(101̄0)-oriented Y₆GaSn₂ surface (space group P6̄2m, No. 189), 21.3 Å film by HSE06 => density of states N(E) averaged over approximately EF ± 0.2 eV 0.931 states/eV per atom
Mn₃Sn (space group P6₃/mmc, No. 194), Y_Sn center, 1 in 6 by r2SCAN (remark: doubtful: the cell isn't fully relaxed) => density of states N(E) averaged over approximately EF ± 0.4 eV 0.721 states/eV per atom, spin polarization near EF -45.19 %, total spin magnetic moment of the cell 65.32 Bohr magnetons, maximum site-projected spin moment 3.748 Bohr magnetons